First-principles data

Formula & Space group & Case & expt. & Theory & Remark & Result \\
\hline
TaNbNi$_{2}$Si$_{2}$ & Pmn2$_{1}$, No. 31 & at 12 GPa & - & DFT-HSE06 & - & average volume per atom 12.6 A^3/atom \\
Ni2CuIn4 & R-3m & - & - & DFT-HSE06 & - & formation energy -0.08 eV/atom \\
MgCdSe$_{2}$ & R3m, No. 160 & - & - & DFT-HSE06 & - & theoretical minimum direct band gap 2.208 eV \\
Ta$_{2}$Nb$_{7}$ & C2/m, No. 12 & - & - & PET-OMAD-S (machine-learned potential) & - & lowest ω$_{opt}$(Γ) (< 0 if imaginary) 76.88 cm⁻¹ \\
MgSiO$_{3}$ post-perovskite & Cmcm, No. 63 & -3% biaxial strain in the (001) plane & unstrained MgSiO3 (enstatite, Pbca): band gap = 8.8 eV (300 K, normal-incidence specular reflectance) & PBEsol+D3 & - & theoretical minimum direct band gap 5.550 eV \\
Fe$_{2}$InN & P6$_{3}$/mmc, No. 194 & - & - & WC & - & D(E) averaged from about 0.2 eV below to about 0.2 eV above E$_{F}$ 0.444 states/eV per atom; spin polarisation near the Fermi level -13.01 %; maximum spin magnetic moment on a single atom 0.853 μB \\
VCo & Pm-3m, No. 221 & +3% uniaxial strain along [111], other dimensions held & - & HSE03 & - & D(E) averaged from about 0.2 eV below to about 0.2 eV above E$_{F}$ 0.283 states/eV per atom; spin polarisation near the Fermi level 58.80 %; maximum spin magnetic moment on a single atom 1.828 μB \\
Ni$_{3}$Au$_{2}$Zn$_{3}$ & P-4m2, No. 115 & -1.5% uniaxial strain along [001] & - & revTPSS & - & D(E) averaged from about 0.2 eV below to about 0.2 eV above E$_{F}$ 0.360 states/eV per atom; strain energy E$_{s}$ 1.362 meV/atom; uniaxial stress (+ tensile, − compressive) -1.531 GPa \\
2H-barium nickelate & - & (0001) in-plane biaxial strain of +2% & - & MN15-L & - & theoretical band-gap energy 1.86 eV \\
alpha-tetrathiafulvalene (C6H4S4) & P21/c & - & - & CAM-B3LYP & - & theoretical minimum direct band gap 5.169 eV \\
NaAuCl$_{4}$ & C2/c, No. 15 & - & - & SCAN+rVV10 & doubtful: it includes the strain energy of another functional's geometry & formation energy -1.08 eV/atom \\
CO$_{2}$-III & - & at 1 GPa & - & rVV10 & - & harmonic mean of the directional hole effective masses 2.523 m_0 \\
W3Pb & Pm-3n & +1% biaxial strain in the (111) plane & - & EAM (force field) & - & strain energy E$_{s}$ 4.346 meV/atom; average in-plane stress (tensile positive) 3.584 GPa \\
FeGaO$_{4}$ & I4$_{1}$md, No. 109 & +1.6% biaxial strain in the (001) plane & - & HSE12s & - & maximum spin magnetic moment on a single atom 3.210 μB \\
Ti$_{3}$Ni$_{3}$PtP$_{4}$ & Cm, No. 8 & - & - & evGW0@r2SCAN & - & theoretical minimum direct band gap 1.131 eV \\
Pt$_{2}$S$_{3}$ & R-3m, No. 166 & - & - & r2SCAN+D3(BJ) & - & a 3.571 Å; lattice constant c 48.52 Å; D$_{calc}$ 9.042 g/cm^3; average nearest-neighbour interatomic distance 2.357 Å; shortest S–X distance (X in the first shell) 2.306 Å; maximum distance from S to its first-shell neighbors 2.394 Å \\